At the r²SCAN level, tetragonal Li<sub>2</sub>PbTa<sub>2</sub>O<sub>7</sub> [I4/mmm] shows a theoretical band gap of 2.68 eV.
At the r²SCAN level, monoclinic MnPaO<sub>5</sub> [C2/c] shows a states at Fermi level with spin-orbit coupling of 0.61 per eV per atom.
At the r²SCAN+rVV10 level, monoclinic MoO<sub>2</sub>(HPO<sub>4</sub>)·H<sub>2</sub>O [P2<sub>1</sub>/m] shows a mean Bader basin volume (Mo) of 9.0 Å³, a mean Bader basin volume (H) of 1.7 Å³, a mean Bader basin volume (P) of 2.8 Å³ and a mean Bader basin volume (O) of 16.5 Å³.
According to r²SCAN, tetragonal La<sub>2</sub>TiPt<sub>4</sub>Sn<sub>3</sub> [P-4m2] has a resistivity times mean free path along worst axis of 151 ×10⁻¹⁶ Ω m².
According to r²SCAN, orthorhombic Y<sub>7</sub>Ni<sub>2</sub>S<sub>2</sub> [Imm2] has a nearest neighbours (Y–Ni) of 2.76 Å and a nearest neighbours (Y–S) of 2.88 Å.
At the r²SCAN level, monoclinic Hf<sub>4</sub>FeCoP<sub>2</sub> [Pm] shows a largest spin moment within a sphere of 1.86 μB.
At the HSE06 level, orthorhombic Cs<sub>2</sub>RbCaF<sub>5</sub> [Immm] shows a theoretical least direct gap of 7.45 eV and a theoretical band gap with spin-orbit coupling of 7.44 eV.
According to r²SCAN + SOC, triclinic C<sub>12</sub>H<sub>8</sub>AgF<sub>6</sub>N<sub>6</sub>P [P-1] has a valence spin splitting of 0.00 meV, a valence spin splitting coefficient α of 0.00 eV Å, a conduction spin splitting of 0.00 meV and a conduction spin splitting coefficient α of 0.00 eV Å.
According to r²SCAN shifted to the HSE06 gap, YNpGe2O8 [I-4m2] has a theoretical onset above band gap of 0.24 eV, an onset of direct absorption at 10 per μm of 3.87 eV, a direct absorption at 589 nm of 0.00 per μm and an efficiency of an ideal solar cell 0.5 μm thick by direct absorption of 8.2 %.
According to r²SCAN, Ti3IrPd2 [P4/mmm] has a resistivity times mean free path along worst axis of 12.4 ×10⁻¹⁶ Ω m².
At the r²SCAN+rVV10 level, orthorhombic Ta<sub>2</sub>PdTe<sub>5</sub> [Cmcm] shows a mean Bader basin volume (Pd) of 19.3 Å³, a mean Bader basin volume (Ta) of 15.1 Å³ and a mean Bader basin volume (Te) of 34.3 Å³.
At the r²SCAN+rVV10 shifted to the HSE06 gap level, Tl3Mg2SnCl9 [P-3m1] shows a refractive index at 589 nm (across c) of 2.01 and a refractive index at 589 nm (along c) of 2.03.
At the r²SCAN+rVV10 level, tetragonal La<sub>4</sub>GeBi<sub>2</sub> [I-42d] shows a sizes of spin moments (with spin-orbit coupling, La) of 0.15 μB and a net spin moment (with spin-orbit coupling) of 1.63 μB per formula unit.
According to r²SCAN+rVV10, SrTb2Se4 [Pnma] has an elastic constant (C44) of 36.7 GPa, an elastic constant (C55) of 21.3 GPa and an elastic constant (C66) of 27.4 GPa.
According to r²SCAN shifted to the HSE06 gap, monoclinic BaGa<sub>2</sub>Si<sub>2</sub>O<sub>8</sub> [P2<sub>1</sub>/c] has a refractive index at 589 nm (at 16° from c) of 1.62, a refractive index at 589 nm (at 16° from a) of 1.63 and a refractive index at 589 nm (along b) of 1.63.
According to r²SCAN+rVV10, monoclinic Sb<sub>2</sub>Se [C2/m] (remark: metallic, and in good metals electrons carry most of the heat) has a bulk over shear modulus of 1.88, a longitudinal sound speed of 3.37 km/s, a transverse sound speed of 1.88 km/s, a mean sound speed of 2.10 km/s, a Debye temperature of 204 K and a minimum lattice thermal conductivity of 0.42 W/(m K).
According to r²SCAN+U, KU(PO4)2 [R-3] has a field gradient Vzz (K) of 2.62 ×10²¹ V/m², a field gradient's asymmetry (K) of 0.00, a quadrupole coupling size (K) of 3.82 MHz, a highest NQR line (K) of 1.91 MHz, a field gradient Vzz (P) of -5.41 ×10²¹ V/m² and a field gradient's asymmetry (P) of 0.00.
At the r²SCAN shifted to the HSE06 gap level, tetragonal PbCd<sub>4</sub>O<sub>5</sub> [I4/m] shows a refractive index at 589 nm (across c) of 2.72 and a refractive index at 589 nm (along c) of 2.82.
According to r²SCAN, rhombohedral BaPd<sub>2</sub>Zn [R-3m] has a mean Bader basin volume (Ba) of 28.4 Å³, a mean Bader basin volume (Pd) of 23.8 Å³ and a mean Bader basin volume (Zn) of 17.6 Å³.
According to r²SCAN, Ca3Mg4Zn4 [Immm] has a mean Bader basin volume (Ca) of 16.2 Å³, a mean Bader basin volume (Mg) of 10.8 Å³ and a mean Bader basin volume (Zn) of 42.0 Å³.
According to r²SCAN+rVV10, monoclinic Cs<sub>2</sub>Li<sub>2</sub>GeCl<sub>6</sub> [C2/m] has a volume of 28.6 Å³ per atom.
At the r²SCAN level, LiCe(BH4)3Cl [I-43m] shows a volume of 11.2 Å³ per atom.
At the HSE06 level, orthorhombic Na<sub>5</sub>WO<sub>4</sub>N [Cmc2<sub>1</sub>] shows a theoretical band gap of 4.67 eV.
According to r²SCAN, orthorhombic KAsH<sub>2</sub> [Pmmn] has a field gradient Vzz (K) of 0.65 ×10²¹ V/m², a field gradient's asymmetry (K) of 0.95, a quadrupole coupling size (K) of 0.942 MHz, a highest NQR line (K) of 0.537 MHz, a field gradient Vzz (As) of -31.9 ×10²¹ V/m² and a field gradient's asymmetry (As) of 0.62.
According to r²SCAN+rVV10, rhombohedral CsYBe<sub>2</sub>Br<sub>8</sub> [R-3] has a volume of 29.7 Å³ per atom.
According to r²SCAN+rVV10 shifted to the HSE06 gap, rhombohedral Li<sub>2</sub>TlScCl<sub>6</sub> [R-3] has a refractive index at long wavelengths of 1.76, an electronic permittivity of 3.11, a refractive index at 589 nm of 1.80, a birefringence at long wavelengths of 0.036, a birefringence at 589 nm of 0.041 and a Abbe number of 30.
According to r²SCAN+U, lepidocrocite (iron oxyhydroxide) [Cmcm] has a theoretical band gap of 2.28 eV.
At the r²SCAN level, PbPu(HF2)2F4 [C2/m] shows a formation energy of -2.77 eV per atom.
According to r²SCAN, Ta6V5Ru [Immm] (remark: metallic, and in good metals electrons carry most of the heat) has a bulk over shear modulus of 2.67, a longitudinal sound speed of 4.69 km/s, a transverse sound speed of 2.35 km/s, a mean sound speed of 2.63 km/s, a Debye temperature of 312 K and a minimum lattice thermal conductivity of 0.83 W/(m K).
At the r²SCAN+rVV10 level, Ti3TeSe6 [P-3m1] shows a sizes of spin moments (with spin-orbit coupling, Te) of 0.23 μB and a net spin moment (with spin-orbit coupling) of 0.29 μB per formula unit.
According to r²SCAN, La6YAg2 [C2/m] has an elastic constant (C11) of 52.8 GPa, an elastic constant (C12) of 22.6 GPa, an elastic constant (C13) of 23.3 GPa, an elastic constant (C22) of 58.0 GPa, an elastic constant (C23) of 22.3 GPa and an elastic constant (C33) of 55.9 GPa.
At the r²SCAN level, tetragonal NaTi<sub>2</sub>SbO<sub>6</sub> [P4mm] shows an electron effective mass of 1.40 electron masses.